Simulation summary

Compound	Space group	Case	Functional	Remark	Result
Co₂PtNi₃(0001) surface	R3̄m	18.5 Å film	PBEsol	-	electronic density of states near the Fermi level (within about 0.2 eV) 1.232 states/eV per atom; spin polarization near E_F -68.64 %; max. atomic spin moment m_s 1.891 μB
VGe₂O₆	C2/c	-	HSE06	doubtful: it includes the strain energy of another functional's geometry	ΔH_f -1.93 eV atom⁻¹
AlBN₂	P4̄m2	neutral vacant N site (Va_{N}) (next to 4 B), 32-atom cell, from the pure elements	r2SCAN	-	E_form 6.64 eV
Hf3VS2Se6	Cm	neutral Hf vacancy (next to 1 S and 5 Se), 36-atom cell	r²SCAN+D3(BJ)	-	mean outward displacement of first-shell atoms from the defect site 0.020 Å; largest host-atom relaxation distance 0.189 Å
Fe6BGe2	P-62m	-	r2SCAN	-	electronic density of states near the Fermi level (within about 0.4 eV) 0.450 states/eV per atom; spin polarization near E_F -63.10 %; max. atomic spin moment m_s 2.558 μB; local orbital moment on the most magnetic species 0.047 μB
GaAlS3	Pnma	(010) surface, 5.3 Å film	vdW-DF2	-	theoretical VBM–CBM gap 2.08 eV
BaPd3Ga2	P6/mmm	neutral Ga vacancy, 36-atom cell	HISS	-	electronic density of states near the Fermi level (within about 0.4 eV) 0.239 states/eV per atom
HfTaAl₄	F4̄3m	neutral vacant Hf site (Va_{Hf}), 48-atom cell, from the pure elements	optPBE-vdW	-	E_form 2.37 eV
Pt2Ag	-	(11-20) film, about 12 Å thick ({110} on the underlying cubic axes)	PBEsol	-	electronic density of states near the Fermi level (within about 0.2 eV) 1.159 states/eV per atom
CaGaAlS₄	C2/c	Sn-on-Ga substitution (Sn_{Ga}), 1 in 6	PBEsol+D3	doubtful: it includes the strain energy of another functional's geometry	energy of substitution 1.47 eV
chalcopyrite CdGeAs₂	-	Ca-on-Cd substitution (Ca_{Cd}), 1 in 10	r2SCAN	-	energy of substitution -1.23 eV
Fe₂RuIr₈	C2/m	-	PBEsol	not the ground state	theoretical VBM–CBM gap 0.00 eV
Ir5Rh4Co	P4/mmm	(110) surface, 7.6 Å film	PET-OMat-S (machine-learned potential)	-	E_surf 2.69 J m-2
BiIn₂SbTe₆	-	neutral In-on-Te antisite (In_{Te}) (site 4 of 6) in a sheet, 20-atom cell	r²SCAN+rVV10	doubtful	vacuum work function 4.83 eV
CsAcS₂(112̄0) surface	R3̄m	6.6 Å film	HSEsol	-	electron affinity 1.73 eV
MgRh2NiN	P4/mmm	Mn substituting for Ni, 1 in 6	vdW-DF2	-	electronic density of states near the Fermi level (within about 0.4 eV) 0.707 states/eV per atom; spin polarization near E_F 1.67 %; net μ_spin per cell 2.145 μB; max. atomic spin moment m_s 2.325 μB